Simulation summary

## Sm3Co2Ge3 [Cmcm]
r²SCAN results
remark: 4f moments left out
logarithmic volume derivative of the magnetic moment: 1.22
incompressibility K: 88.5 GPa

## Y5Co5Ga [Cmcm]
r²SCAN results
logarithmic volume derivative of the magnetic moment: 1.63
incompressibility K: 76.5 GPa

## K3CaCe2O6 [C2/m]
r2SCAN+U results
logarithmic volume derivative of the magnetic moment: 0.10
incompressibility K: 75.2 GPa

## Y2Ta2GeSi [P4mm]
r²SCAN results
logarithmic volume derivative of the magnetic moment: 0.35
incompressibility K: 112 GPa